Computed values

Task: estimate the HSE result for Mg3CuAg2 (P4/mmm, no. 123).
Answer: density of states within about 0.2 eV of the Fermi level 0.263 states/eV per atom

Q: What does AM05 give for Ni2AuSn (Fm-3m, no. 225)?
A: The density of states within about 0.2 eV of the Fermi level is 0.525 states/eV per atom and the mean Fermi velocity is 6.708 10⁵ m/s.

Task: estimate the r²SCAN+D3(BJ) result for YZr3 (Pmm2, no. 25) (remark: doubtful: the average over energy may be far from the value at the Fermi level itself, and can even change the other way).
Answer: density of states within about 0.2 eV of the Fermi level 0.823 states/eV per atom and mean Fermi velocity 2.768 10⁵ m/s

Q: What does HSE give for Ti (P6/mmm) (+2.4% uniaxial strain along [1-100], other dimensions held) (remark: doubtful: the average over energy may be far from the value at the Fermi level itself, and can even change the other way)?
A: The density of states within about 0.2 eV of the Fermi level is 0.382 states/eV per atom.

Q: What does WC give for cobalt monosulfide (CoS) (F-43m, no. 216)?
A: The density of states within about 0.2 eV of the Fermi level is 1.046 states/eV per atom and the mean Fermi velocity is 4.607 10⁵ m/s.

Q: What does HSE give for InAl3N2As2 (P3m1, no. 156) (biaxially strained by -0.5% in the (11-20) plane)?
A: The density of states within about 0.2 eV of the Fermi level is 0.047 states/eV per atom.

Q: What does HSEsol give for CuSnSb (P3m1, no. 156)?
A: The density of states within about 0.2 eV of the Fermi level is 0.325 states/eV per atom and the mean Fermi velocity is 10.70 10⁵ m/s.

Q: What does r²SCAN+SOC give for TaNb2W2Mo (Amm2, no. 38)?
A: The density of states within about 0.2 eV of the Fermi level is 0.646 states/eV per atom.

Q: What does r²SCAN give for CuAl2 (Cmmm)?
A: The density of states within about 0.2 eV of the Fermi level is 0.343 states/eV per atom, the Drude plasma energy (mean over directions) is 9.797 eV and the resistivity times mean free path, ρλ (mean over directions) is 6.540 10⁻¹⁶ Ω m².

Q: What does r²SCAN+rVV10 give for Au2Cd3 (P-3m1, no. 164)?
A: The density of states within about 0.2 eV of the Fermi level is 0.323 states/eV per atom.

Q: What does r²SCAN give for Ca2Pd3Ga (R-3m, no. 166)?
A: The density of states within about 0.2 eV of the Fermi level is 0.397 states/eV per atom.

Q: What does r²SCAN give for ScPt2Zn (I4/mmm, no. 139) (uniaxial strain ∥ [100]: -0.75%)?
A: The density of states within about 0.2 eV of the Fermi level is 0.274 states/eV per atom, the mean Fermi velocity is 7.854 10⁵ m/s, the energy relative to the unstrained cell is 0.404 meV/atom and the uniaxial stress, positive in tension is -1.014 GPa.

Q: What does rVV10 give for ZrMoSe3Te (P3m1, no. 156) (at 2 GPa)?
A: The density of states within about 0.2 eV of the Fermi level is 0.497 states/eV per atom.

Task: estimate the r²SCAN result for Al2ScSn (P4/mmm, no. 123) (lattice parameters set to Mg2ScSn values).
Answer: density of states within about 0.2 eV of the Fermi level 0.501 states/eV per atom, Drude plasma energy (mean over directions) 6.502 eV, Drude plasma energy (in the basal plane) 6.186 eV, Drude plasma energy (along c) 7.092 eV, resistivity times mean free path, ρλ (mean over directions) 11.01 10⁻¹⁶ Ω m² and resistivity times mean free path, ρλ (in the basal plane) 12.29 10⁻¹⁶ Ω m²

Q: What does DFT-LDA give for Ti3AuAl2 (P4/mmm)?
A: The density of states within about 0.2 eV of the Fermi level is 0.910 states/eV per atom.

Task: estimate the LAK result for NiAs-type SnCu (biaxially strained by +1.2% in the (10-10) plane).
Answer: density of states within about 0.2 eV of the Fermi level 0.314 states/eV per atom and mean Fermi velocity 11.76 10⁵ m/s